First-principles data

Calculations on MnPSe3 (C2/m) with r²SCAN+rVV10 yield a vibrational free energy (50 K) of 34 meV/atom, a vibrational free energy (100 K) of 29 meV/atom, a vibrational free energy (200 K) of 9 meV/atom, a vibrational free energy (298 K) of -22 meV/atom, a vibrational free energy (600 K) of -159 meV/atom and a vibrational free energy (1000 K) of -399 meV/atom.
With r2SCAN, we obtain for Y3ScS6 (P21/m) a vibrational free energy (50 K) of 38 meV/atom, a vibrational free energy (100 K) of 35 meV/atom, a vibrational free energy (200 K) of 21 meV/atom, a vibrational free energy (298 K) of -4 meV/atom, a vibrational free energy (600 K) of -123 meV/atom and a vibrational free energy (1000 K) of -338 meV/atom.
With r2SCAN, we obtain for CaGeB2O6 (R-3) a vibrational free energy (50 K) of 103 meV/atom, a vibrational free energy (100 K) of 102 meV/atom, a vibrational free energy (200 K) of 97 meV/atom, a vibrational free energy (298 K) of 86 meV/atom, a vibrational free energy (600 K) of 24 meV/atom and a vibrational free energy (1000 K) of -108 meV/atom.
With r2SCAN, we obtain for YbRbO2 (R-3m) a vibrational free energy (50 K) of 44 meV/atom, a vibrational free energy (100 K) of 41 meV/atom, a vibrational free energy (200 K) of 26 meV/atom, a vibrational free energy (298 K) of 1 meV/atom, a vibrational free energy (600 K) of -115 meV/atom and a vibrational free energy (1000 K) of -326 meV/atom.
With r²SCAN+U, we obtain for Sr3CrB3O9 (R-3) a vibrational free energy (50 K) of 90 meV/atom, a vibrational free energy (100 K) of 89 meV/atom, a vibrational free energy (200 K) of 81 meV/atom, a vibrational free energy (298 K) of 67 meV/atom, a vibrational free energy (600 K) of -10 meV/atom and a vibrational free energy (1000 K) of -162 meV/atom.
With r²SCAN+rVV10, we obtain for Au2K3RbAs2 (Pm) a vibrational free energy (50 K) of 17 meV/atom, a vibrational free energy (100 K) of 9 meV/atom, a vibrational free energy (200 K) of -22 meV/atom, a vibrational free energy (298 K) of -65 meV/atom, a vibrational free energy (600 K) of -242 meV/atom and a vibrational free energy (1000 K) of -535 meV/atom.
Calculations on Th6Mn23-type Co23Hf6 with r2SCAN yield a vibrational free energy (50 K) of 36 meV/atom, a vibrational free energy (100 K) of 33 meV/atom, a vibrational free energy (200 K) of 17 meV/atom, a vibrational free energy (298 K) of -9 meV/atom, a vibrational free energy (600 K) of -131 meV/atom and a vibrational free energy (1000 K) of -351 meV/atom.
With r²SCAN+rVV10, we obtain for Ga2BaSe2S2 (Cccm) a vibrational free energy (50 K) of 31 meV/atom, a vibrational free energy (100 K) of 27 meV/atom, a vibrational free energy (200 K) of 6 meV/atom, a vibrational free energy (298 K) of -26 meV/atom, a vibrational free energy (600 K) of -165 meV/atom and a vibrational free energy (1000 K) of -408 meV/atom.